Calculated properties

| Compound | Space group | Theory | ΔHf [eV atom⁻¹] |
|---|---|---|---|
| CsVF6 | F-43m, No. 216 | PBEsol | -2.89 |